Calculated properties

Compound & Method & Remark & Result \\
\hline
Cd(0001) deposited on CeO$_2$(111) & r2SCAN+rVV10 with HSE06 band edges & - & Φ$_{Bn}$ 0.86 eV \\
Au(111) deposited on HfSiO$_4$(101) & r2SCAN+rVV10 with HSE06 band edges & - & Φ$_{Bn}$ 4.47 eV \\
monoclinic MoO$_2$(10$\bar{1}$) on a cubic ZnS(110) substrate & r2SCAN+rVV10 with HSE06 band edges & this method failed a lab check: a barrier's change between two metals on one substrate & Φ$_{Bn}$ 2.92 eV; Φ$_{Bp}$ 0.49 eV \\
LaRh$_3$/AlAs(001) stack & r2SCAN with HSE06 band edges & this method failed its lab check & Φ$_{Bn}$ 0.84 eV; Φ$_{Bp}$ 1.15 eV \\